First-principles data

crystal & space group & system & theory & remark & result \\
\hline
V_O in a-In-Ga-Zn-O (In:Ga:Zn = 3:1:2) & - & 168-atom model no. 7 & HSE06 (relaxed in HSE06) & a learned potential made the glass; not checked against measurements & long-range E$_m$ from the lowest-energy site in the +2 charge state 1.69 eV \\
LaPt5 & P6/mmm & r2SCAN structure & r²SCAN + Boltzmann transport with a constant mean free path & this method missed its lab check; the bands' parts of the mean Hall coefficient nearly cancel, so unequal scattering could change even its sign; so anisotropic that a polycrystal's value can lie far from the mean & weak-field ordinary Hall coefficient at 295 K with the magnetic field along the a axis 0.013 ×10⁻¹⁰ m³/C; low-field ordinary Hall coefficient R$_H$ at 295 K for B ∥ c 2.90 ×10⁻¹⁰ m³/C; ordinary ⟨R$_H$⟩ (295 K, B → 0, orientation average) 0.975 ×10⁻¹⁰ m³/C \\
HfO$_2$ in the tetragonal P42/nmc phase & - & -1% biaxial strain relative to the polar phase's (011) plane, lowest-energy orientation for this phase & r²SCAN+rVV10 & the tetragonal cell is distorted, and is tetragonal only on average & ECN of Hf 6.4; average bond length l$_{av}$ of Hf 2.127 Å; ECN of O 3.2; average bond length l$_{av}$ of O 2.129 Å \\
OH-terminated anatase TiO$_2$(001) (4.7 terminal OH nm⁻²) & - & surface Ti atom (bonded to 4 O, and to 2 F of the adsorbate; 1.6 Å below the adsorbate-free surface's top heavy atom; one of 2 alike) beside reacted MoF6 (split into F5MoO (with O from the slab, on Ti) and F (on Ti)), at a coverage of 0.78/nm² & PBEsol ΔSCF on r²SCAN+rVV10 geometries & its lab check passed, but had no case like this; the real surface's full reconstruction is left out; its calibration, in a metal, may not carry over; other products may be lower; less sure for a transition metal in a compound & Ti 2p3/2 binding energy (referenced to the vacuum level of the adsorbate-free surface, calibrated to one measured line) 463.25 eV \\
clean Si(001) 2×1 surface terminated by two atomic layers of Ge & - & reaction Si2H6(g) → Si2H5* + H* (dissociative adsorption) at the two atoms of one dimer (bare Ge and bare Ge), A = 2.36 nm² per surface cell & r²SCAN+rVV10 & - & R(Si-Ge) in the transition-state geometry, new bond 2.86 Å; R(H-Ge) in the transition-state geometry, new bond 1.60 Å; TS bond length of the Si–H bond that is cleaved 1.99 Å; lower bound on the imaginary frequency of the transition state 178 cm-1 \\
V(100) substrate with a pseudomorphic Au coating & - & - & RPBE & the same calculation in r2SCAN+rVV10 missed its lab check on wetting; the slab's magnetism may be an artefact & energy change per atom on transferring metal from its unstrained bulk to monolayer 1 (negative when it wets) -1.00 eV; layer-resolved formation energy per atom, ML 2, relative to unstrained bulk metal -0.09 eV; layer-resolved formation energy per atom, ML 3, relative to unstrained bulk metal 0.06 eV; energy per unit area to cover the bare substrate with one monolayer taken from the bulk metal -1.76 J/m^2; mean adatom binding energy in the first ML, gas-phase atom reference (positive = bound) 3.46 eV; subsurface burial energy of the first monolayer, per atom (negative if burial is favored) 1.20 eV \\
first transition state in the aqueous cleavage of the Si-O bond of Si(CH2NH2)(OH)2-OSiH3 (a cluster model of a low-k film or a silane's monolayer) by OH⁻ & - & 3 further explicit waters, etchant at 1 mol/L, associative path; at this point: Si-O forms and H transfer & ωB97M-V/SMD//B3LYP-D4 & - & bond order (Wiberg) of the Si–O linkage to the departing fragment 0.63; intrinsic atomic orbital (IAO) charge on the Si center 1.78 e; q$_{IAO}$(leaving O) -1.03 e; Wiberg bond index of the forming Si–O bond 0.22 \\
acid attack by aqueous H$_3$O⁺ on the silicon nitride model cluster Si(NH$_2$)$_2$(OH)-NH$_2$ with hydrolysis of its Si–N bond & - & 3 additional explicit water molecules, 1 M etchant, associative mechanism & LC-ωPBE-D3(BJ)/SMD//B3LYP-D4 & this method missed its lab check; a structure keeps a stray imaginary mode & relative free energy ΔG of the adduct IM1 at 25 °C (separated reactants taken as zero) -27.0 kJ/mol \\
C2/Mo(110) adsorption system & - & - & optB88-vdW//rev-vdW-DF2 & the same calculation in rev-vdW-DF2 missed its lab check & formation energy relative to CH$_4$(g) and H$_2$(g) 1.64 eV \\
Ru(0001)-(1×1)-H with H in all fcc hollows & - & C atom (in C3H2CoNO4; bonded to O and Co; one of 3 alike) of reacted Co(CO)3(NO) (turned into C3HCoNO4 (with H from the slab, on H and Ru)), at a coverage of 0.99/nm² & r²SCAN on r²SCAN+rVV10 geometries & other products may be lower & C Bader charge (ground state) 1.00 e; Q$_{Bader}$ of C (final state, incl. core-hole charge) 0.34 e; Bader electron gain ΔN of the adsorbate in response to core ionization (overestimates the transferred charge) 0.89; range of initial-state C 1s core-level shifts among like atoms (max − min) 0.34 eV \\
cyclo[CH(O)CHCH$_2$CH$_2$CHCH]* + O* → cyclo[CH(O)CHCH$_2$CHCHCH]* + OH* on Ir(211) & - & - & r²SCAN+rVV10//rev-vdW-DF2 & not checked against measurements & Δ$_r$E for separately adsorbed species -0.58 eV \\
Y_Mo point defect in suspended monolayer 2H-MoTe$_2$ & - & - & r²SCAN+rVV10 & such values missed their lab check & (0/-) level relative to the valence band maximum 0.57 eV; (0/-) level's depth below the conduction band minimum 0.60 eV; ε(0/-1) − E$_{vac}$ -4.50 eV; (-/2-) level relative to the valence band maximum 1.23 eV; (-/2-) level's depth below the conduction band minimum -0.05 eV; ε(-1/-2) − E$_{vac}$ -3.85 eV \\
PtAl$_2$ & Fm$\bar{3}$m & one F atom captured by the Al monovacancy & r²SCAN+rVV10 on rescaled r²SCAN geometries & not checked against measurements; a lower, broken-up form of the interstitial isn't counted & log10 of the vacancy concentration per host atom required to trap 50% of the F at 100 °C -14.6; log10 of the vacancy concentration per host atom required to trap 50% of the F at 400 °C -8.3; log10 of the vacancy concentration per host atom required to trap 50% of the F at 800 °C -5.3 \\
amorphous Ga2O3 & - & Ga atom (bonded to 5 O; 3.63 Å from the defect) at an O vacancy (charge +2; the missing O was bonded to 2 Ga; nearest metals Ga at 2.4 Å, Ga at 2.7 Å, Ga at 3.0 Å, Ga at 3.3 Å and Ga at 3.5 Å) & r2SCAN & such values missed their lab check; a learned potential made the glass; the sign means little, as η is near 1 & ⁷¹Ga C_Q -18.6 MHz; η$_Q$ 0.98 \\
W(110) (clean surface) & - & ordered monolayer of the amine C12H27N (R-NH2 → RNH2*, R = dodecyl), 4.04 molecules/nm², 2 per cell & BEEF-vdW on rev-vdW-DF2 geometries & this kind of calculation missed its lab check; such changes were mostly too negative & work function difference (coated minus uncoated) -2.71 eV \\
clean AlN(10$\bar{1}$0) & - & surface Al atom (bonded to H and 3 N; 0.1 Å above the adsorbate-free surface's top heavy atom) beside reacted H2 (split into H (on N) and H (on Al)), at a coverage of 1.08/nm² & r²SCAN ΔSCF on r²SCAN+rVV10 geometries & its lab check passed, but had no case like this; its calibration, in a metal, may not carry over; other products may be lower & Al 2p3/2 binding energy (referenced to the vacuum level of the adsorbate-free surface, calibrated to one measured line) 77.24 eV \\